DFT results

Calculations on Au<sub>3</sub>SeTaTe<sub>3</sub> (R3m) with HSE06 hybrid DFT yield a calculated bandgap of 1.52 eV.
Calculations on Pd<sub>3</sub>ScZn<sub>2</sub> (P4/mmm) with optB88-vdW yield a D(E) averaged from about 0.2 eV below to about 0.2 eV above E<sub>F</sub> of 0.312 states/eV per atom.
Calculations on plattnerite (O<sub>2</sub>Pb) with r2SCAN meta-GGA yield an a of 4.985 Å, a c-axis length of 3.405 Å, a mass density of 9.387 g/cc, a mean distance to the closest neighbouring atom of 2.166 Å, a shortest O–neighbor distance in the first coordination shell of 2.166 Å and a first-shell O bond distance (max.) of 2.178 Å. Measurements on O2Pb (P42/mnm) find a = 4.946, c = 3.379 Å (rutile) and a density of 9.4 g/cm³ (298 K).
With HSE06 hybrid DFT, we obtain for WO3 (Pbcm) a calculated bandgap of 2.66 eV. Experiment gives WO3 (P21/c) a band gap of 2.7 eV (n-type).
Calculations on Mn2AlIn (P4/mmm) with DFT-LDA yield a magnetization M of 1.54 Bohr magnetons per atom.
Calculations on CdHgSe<sub>3</sub>Zn (Cc) with TASK yield a harmonic average of the effective mass of holes over crystal directions of 0.275 m0.
With SevenNet-l3i5 (machine-learned potential), we obtain for Ag<sub>5</sub>AuTi<sub>2</sub> (Cmmm) an E<sub>form</sub> of 0.01 eV per atom.
With PET-OMat-S (machine-learned potential), we obtain for ordered InP<sub>0.4</sub>As<sub>0.6</sub> (I-4m2) a polycrystalline shear modulus in the Voigt-Reuss-Hill approximation of 27.76 GPa, an E<sub>Hill</sub> of 70.65 GPa, an elastic modulus C<sub>11</sub> of 95.03 GPa, an elastic modulus C<sub>12</sub> of 20.87 GPa, an elastic modulus C<sub>13</sub> of 39.71 GPa and an elastic modulus C<sub>33</sub> of 75.84 GPa.